Calculated properties

With r²SCAN molecular dynamics, we obtain for the recoil ejection of S from the surface of molybdenum (110) (clean starting surface, added sulfur coverage 10.7 nm⁻²) (kick along the outward normal to the S atom, which has 3 S-Mo bonds to the surface and is outermost, 0.84 nm² cell at 0 K) (remark: this method missed its lab check on differences between elements' cohesive energies) a threshold energy for recoil ejection of 5.41 eV and a threshold recoil energy as a multiple of the removal energy without relaxation of 1.04.
Calculations on the recoil ejection of HfCl from the surface of chlorinated m-HfO2(-111) with 2.3 on-top Cl and 6.9 bridge-site Cl per nm² (kick along the outward normal to the group HfCl as a whole with ligands that it shared with its neighbours, which has 6 Hf-O, 1 Hf-Cl and 1 Cl-Hf bonds to the surface and whose Hf lies 2.88 Å below the highest atom, 1.31 nm² cell at 0 K) with r²SCAN molecular dynamics (remark: not checked against measurements; it probably comes clear as an ion, and the cost of making it neutral is counted; may be off, as the trajectory didn't conserve energy well; it passes close to another atom; the threshold for a recoil of one of its atoms alone could be quite different) yield a recoil ejection threshold for Hf leaving as HfCl3O of 15.6 eV.
Calculations on the recoil ejection of N from the surface of AlN(0001) with an F to top-Al ratio of 3:4 (kick along the outward normal to the N atom, which has 4 N-Al bonds to the surface and lies 2.23 Å below the highest atom, 1.00 nm² cell at 0 K) with r²SCAN molecular dynamics (remark: not checked against measurements) yield a threshold energy for recoil ejection of 14.3 eV and a threshold recoil energy as a multiple of the removal energy without relaxation of 1.29.
With r²SCAN molecular dynamics, we obtain for the recoil ejection of SH from the surface of 2D MoS2 (one layer) with added H at 1.4 nm⁻² (kick along the outward normal to the group SH as a whole, which has 3 S-Mo bonds to the surface and whose S lies 1.06 Å below the highest atom, 1.40 nm² cell at 0 K) (remark: not checked against measurements) a threshold energy for recoil ejection of 3.34 eV and a threshold recoil energy as a multiple of the removal energy without relaxation of 1.11.
With r²SCAN molecular dynamics, we obtain for the recoil ejection of As from the surface of clean In0.5Ga0.5As(110) surface (kick 25° from the outward normal at a random open azimuth to the As atom, which has 2 As-In and 1 As-Ga bonds to the surface and is outermost, 1.46 nm² cell at 0 K) (remark: not checked against measurements) a threshold energy for recoil ejection of 7.56 eV and a threshold recoil energy as a multiple of the removal energy without relaxation of 1.45.
With r²SCAN molecular dynamics, we obtain for the recoil ejection of AlF from the surface of initially bare α-Al2O3(0001), then modified (O replaced by 2 F: 10.2 per nm²) (kick along the outward normal to the group AlF as a whole with ligands that it shared with its neighbours, which has 1 Al-O, 3 Al-F and 1 F-Al bonds to the surface and whose Al lies 2.74 Å below the highest atom, 1.37 nm² cell at 0 K) (remark: not checked against measurements; may be off, as the trajectory didn't conserve energy well; the threshold for a recoil of one of its atoms alone could be quite different) a recoil ejection threshold for Al leaving as AlF3 of 18.3 eV.
With r²SCAN molecular dynamics, we obtain for the recoil ejection of Br from the surface of β-Si3N4(0001) with 6.0 NH2 and 6.0 NH per nm², then modified (NH2 replaced by Br: 0.7 per nm²) (kick along the outward normal to the Br atom, which has 1 Br-Si bond to the surface and lies 0.28 Å below the highest atom, 1.50 nm² cell at 0 K) (remark: not checked against measurements; it probably comes clear as an ion, and the cost of making it neutral is counted) a threshold energy for recoil ejection of 5.81 eV and a threshold recoil energy as a multiple of the removal energy without relaxation of 1.33.
Calculations on the recoil ejection of TiH from the surface of initially bare TiN(100), then modified (added H: 8.4 per nm²) (kick along the outward normal to the group TiH as a whole, which has 4 Ti-N and 1 Ti-H bonds to the surface and whose Ti lies 2.78 Å below the highest atom, 0.71 nm² cell at 0 K) with r²SCAN molecular dynamics (remark: not checked against measurements; it passes close to another atom) yield a threshold energy for recoil ejection of 8.57 eV and a threshold recoil energy as a multiple of the removal energy without relaxation of 1.10.